DFT results

[optB88-vdW] CuAuSrGe2 (space group I-4m2, No. 119), Al_Ge, on 1 of 10 sublattice sites: mean density of states in a window of roughly ±0.4 eV centred on EF = 0.340 states/eV per atom
[MS-PBEl] Ni2MgAsO6 (space group R3, No. 146): mean density of states in a window of roughly ±0.4 eV centred on EF = 0.220 states/eV per atom, electron spin polarization in an energy window around EF = 99.99 %, highest spin magnetic moment among all atomic sites = 1.454 Bohr magnetons
[r2SCAN+rVV10] CoNi6Ge4 (space group P3m1), neutral Ge vacancy (next to 8 Ni), 33-atom cell: mean density of states in a window of roughly ±0.4 eV centred on EF = 0.622 states/eV per atom
[hybrid DFT (HSE06)] CoFe5Ge6 (space group P2/m, No. 10), neutral Fe_Ge (next to 6 Fe), cell size N_atoms = 24: mean density of states in a window of roughly ±0.4 eV centred on EF = 0.315 states/eV per atom, electron spin polarization in an energy window around EF = 0.96 %, cell spin magnetic moment = 32.58 Bohr magnetons, highest spin magnetic moment among all atomic sites = 3.331 Bohr magnetons